Calculated properties

Ge1 O16 Pb7 (Immm); r2SCAN meta-GGA; net spin moment 0.00 Bohr magnetons per atom